With transition-state theory on r²SCAN+rVV10, we obtain for a single Pd atom adsorbed on Ag(111) (remark: this method missed its lab check on barriers; only a scale, as the barrier is under 3 kT) a rate per path of hopping in the easiest direction (25 °C) of 2.4e+11 s⁻¹, a rate per path of hopping in the easiest direction (100 °C) of 3.6e+11 s⁻¹, a rate per path of hopping in the easiest direction (250 °C) of 5.8e+11 s⁻¹ and a rate per path of hopping in the easiest direction (400 °C) of 7.6e+11 s⁻¹.